DFT results

## MgSiP<sub>2</sub>O<sub>8</sub> (space group C2/m, no. 12)
WC results
theoretical smallest valence-to-conduction band gap at the same k-point: 5.062 eV

## Ir<sub>3</sub>Zn (space group I4/mmm, no. 139)
DFT (PBEsol) results
frequency of the lowest Γ-point optical mode (negative values denote imaginary frequencies): 138.8 1/cm
basal-plane ρ<sub>e</sub>-ph at room temperature: 7.754 μΩ·cm
c-axis resistivity due to electron-phonon scattering at room temperature: 13.71 μΩ·cm
electron-phonon coupling strength λ: 0.214
mean free path l<sub>e</sub> of conduction electrons at room temperature: 11.94 nm

## ZrTaSi<sub>2</sub> (space group Pmc2<sub>1</sub>, no. 26)
PET-OMat-S (machine-learned potential) results
θ<sub>D</sub>^el: 452.3 K

## BeCdHgS3 (space group P3m1)
r2SCAN meta-GGA results
effective mass of electrons: 0.16 m₀

## ordered Ga<sub>0.2</sub>Al<sub>0.8</sub>N (space group Imm2, no. 44)
DFT (PBEsol) results
frequency of the lowest Γ-point optical mode (negative values denote imaginary frequencies): 154.5 1/cm
mean electronic dielectric constant ε<sub>∞</sub>: 4.840
mean κ<sub>lat</sub> (T = 300 K): 103.9 W/(m·K)
mean phonon thermal conductivity κ<sub>ph</sub> at room temperature, excluding phonon-isotope scattering: 107.2 W/(m·K)
static refractive index n(0) averaged over directions: 2.200

## NaRa<sub>2</sub>O<sub>6</sub>Br (space group Fm-3m, no. 225)
DFT (PBEsol) results
frequency of the lowest Γ-point optical mode (negative values denote imaginary frequencies): 91.37 1/cm

## Cd5Se3Te2 (space group Imm2), +1.6% biaxial strain in the (010) plane
HSE06 hybrid DFT results
remark: without LO-TO splitting
maximum zone-center phonon frequency (no LO-TO splitting): 185 1/cm

## KCa2InI6 (space group R3)
r2SCAN meta-GGA results
density: 3.764 g/cc
mean NN distance: 3.200 Å
a-axis length: 8.445 Å
c-axis lattice parameter: 21.33 Å
average I-site bond length (first coordination sphere): 3.262 Å

## Li4AgBr5 (space group R3m)
PET-OMat-S (machine-learned potential) results
enthalpy of formation: -1.44 eV atom⁻¹

## Ni<sub>4</sub>Mg<sub>3</sub>In<sub>5</sub> (space group P-43m, no. 215), at the lattice parameters of Pt<sub>4</sub>Mg<sub>3</sub>In<sub>5</sub>
PET-OMat-S (machine-learned potential) results
frequency of the lowest Γ-point optical mode (negative values denote imaginary frequencies): 64.39 1/cm

## ordered BaSn<sub>0.5</sub>Ge<sub>0.5</sub> (space group Amm2, no. 38), (001) in-plane biaxial strain of +1.5%
r2SCAN meta-GGA results
a-axis length: 4.582 Å
b: 5.333 Å
c-axis lattice parameter: 12.22 Å
density: 5.183 g/cc
mean NN distance: 3.213 Å
minimum first-shell coordination distance d<sub>min</sub> of Ge: 2.846 Å

## Hf<sub>2</sub>SnSe<sub>4</sub>Te<sub>2</sub> (space group P3m1, no. 156), at the lattice parameters of Hf<sub>2</sub>TiSe<sub>4</sub>Te<sub>2</sub>
DFT-LDA results
density of electronic states g(E) within roughly 0.2 eV on either side of the Fermi level: 0.233 states/eV per atom